{"formula": "Zn₂SnO₄ (P₄₁₂₂) doped to 1.5×10²¹ cm⁻³ with Ti on the Zn sublattice (6.25% of sites)", "case": "ordered array of neutral impurities, 6 nearest-neighbor O, pure host's r2SCAN lattice, local symmetry 2, spin-orbit coupling neglected", "xc": "DFT-r2SCAN", "remark": "not checked against measurements", "mean energy of the second-lowest majority-spin Ti d level in the conduction band relative to the VBM [eV]": 4.01, "bottom of the second-lowest Ti d level in the conduction band in the majority-spin channel, referenced to the valence band maximum [eV]": 3.84, "upper edge of the second-lowest majority-spin Ti d resonance in the conduction band relative to the VBM [eV]": 4.14, "occupancy of the second-lowest spin-majority Ti d band inside the conduction band [%]": 0.0, "Ti site projection of the second-lowest spin-majority Ti d-derived conduction-band state [%]": 79}